DFT results

Bi7Cu16MnO32 (No. 5) / r2SCAN+U / highest magnetic moment on any atom: 3.49 Bohr magnetons / net magnetization: 0.00 T / energetic preference for ferromagnetism over the lowest-lying alternative ordering: -7 meV per magnetic atom
GdCuO2 (R-3m) / a learned potential, on slabs that it relaxed and DFT didn't / Wulff-averaged surface energy from slabs optimized by a machine learning interatomic potential without DFT relaxation: 0.91 J m-2 / relative area of the predominant {hkl} family on the equilibrium crystal shape (ECS), from MLIP-optimized slabs without DFT reoptimization: 83 % / Wulff shape flatness (MLIP-relaxed slabs, no DFT relaxation): 1 / equilibrium crystal shape (ECS) elongation from MLFF-relaxed slabs without DFT relaxation: 1.489 / ECS sphericity from MLFF-relaxed slabs without DFT relaxation: 0.84